DFT results

formula	space group	case	theory	remark	uppermost filled 4f level position calculated with r2SCAN + Hubbard U [eV]	r2SCAN+U energy of the lowest unoccupied 4f state [eV]
CsEuScF₇	Cmcm	U: 5, valence: 3	r2SCAN+U, with Eu³⁺ and U = 5 eV	-	-1.6	3.7
SmAsS	Pnma	U: 5, valence: 3	r2SCAN+U, with Sm³⁺ and U = 5 eV	-	-5.7	0.20
GdPaO4	R-3m	U: 5, valence: 3	r2SCAN+U, with Gd³⁺ and U = 5 eV	with that U on Gd alone	-4.6	7.3